{"compound": "monoclinic Bi2La4AsP", "space_group": "P2/m, monoclinic", "method": "r2SCAN+rVV10", "(ρλ)_max (worst transport axis) [×10⁻¹⁶ Ω m²]": 179}
{"compound": "Sr3Zn3Ga8", "space_group": "C2/m", "method": "DFT (r2SCAN)", "(ρλ)_max (worst transport axis) [×10⁻¹⁶ Ω m²]": 23.4}
{"compound": "hexagonal Zn6Au4Ba", "space_group": "P-6m2, hexagonal", "method": "DFT (r2SCAN)", "(ρλ)_max (worst transport axis) [×10⁻¹⁶ Ω m²]": 16.5}
{"compound": "NiIr3", "space_group": "I4/mmm", "method": "DFT (r2SCAN)", "(ρλ)_max (worst transport axis) [×10⁻¹⁶ Ω m²]": 11.8, "degree of spin polarization of the current [%]": -40}
{"compound": "tetragonal ReOBr4", "space_group": "I4/m, tetragonal", "method": "r2SCAN+rVV10", "(ρλ)_max (worst transport axis) [×10⁻¹⁶ Ω m²]": 135, "degree of spin polarization of the current [%]": 100}
{"compound": "tetragonal SnZn2Hf", "space_group": "P4/mmm, tetragonal", "method": "DFT (r2SCAN)", "(ρλ)_max (worst transport axis) [×10⁻¹⁶ Ω m²]": 13.6}
{"compound": "orthorhombic La3SbS2", "space_group": "Immm, orthorhombic", "method": "r2SCAN+rVV10", "(ρλ)_max (worst transport axis) [×10⁻¹⁶ Ω m²]": 20.0}
{"compound": "tetragonal Au6CuMg", "space_group": "P4/mmm, tetragonal", "method": "DFT (r2SCAN)", "(ρλ)_max (worst transport axis) [×10⁻¹⁶ Ω m²]": 10.5}